Calculated properties

N12 run on MoN (P63/mmc, no. 194), point defect Pt(Mo) (site 2 of 2), 1 in every 16 substituted finished: N(E) within ~0.4 eV of E_F = 0.444 states/eV per atom
r2SCAN run on SnNiIr7Ge3 (Cm, no. 8) finished: N(E) within ~0.4 eV of E_F = 0.580 states/eV per atom, ΔE_mix vs. C2/m Ir7NiGe4 and C2/m Ir7NiSn4 = 18.26 meV per atom
PBEsol run on Zr2Hf3C3N2 (P1, no. 1), neutral point defect V(Hf) (site 3 of 3), supercell of 30 atoms finished: N(E) within ~0.4 eV of E_F = 0.241 states/eV per atom
r2SCAN run on BaSi2 (P6/mmm, no. 191), point defect Rb(Ba), 1 in every 12 substituted finished: N(E) within ~0.4 eV of E_F = 0.505 states/eV per atom
r2SCAN+SOC run on GaNi6W (P4/mmm, no. 123), point defect Al(Ga), 1 in every 4 substituted finished: N(E) within ~0.4 eV of E_F = 0.689 states/eV per atom
PBEsol run on Nb2VO6 (P42/mnm), neutral O vacancy (site 1 of 2), 36-atom cell (remark: not the ground state) finished: N(E) within ~0.4 eV of E_F = 0.534 states/eV per atom, spin polarisation in the vicinity of the Fermi level = 28.49 %, cell spin magnetic moment = 10.37 μB, largest single-site spin moment (m_max) = 1.544 μB
HSE12 run on Ti4Ge2AlPb (P2/m) finished: N(E) within ~0.4 eV of E_F = 0.373 states/eV per atom
PBEsol run on Rh6SrSb3As (P-6m2, no. 187), point defect Ni(Rh) (11-fold site), 1 in every 18 substituted finished: N(E) within ~0.4 eV of E_F = 0.469 states/eV per atom
r2SCAN+SOC run on Y5Al3C4 (P4/mbm), P substituting for C (next to 1 Al), 1 in 16 finished: N(E) within ~0.4 eV of E_F = 0.275 states/eV per atom
N12 run on RuVTi2O6 (R3, no. 146) finished: N(E) within ~0.4 eV of E_F = 0.646 states/eV per atom, spin polarisation in the vicinity of the Fermi level = 54.31 %, largest single-site spin moment (m_max) = 1.979 μB
HSE06 run on SnTi2 (P63/mmc, no. 194), point defect W(Sn), 1 in every 12 substituted finished: N(E) within ~0.4 eV of E_F = 0.613 states/eV per atom
MS-B86bl run on Ru6Ta7B8 (P6/m, no. 175) finished: N(E) within ~0.4 eV of E_F = 0.372 states/eV per atom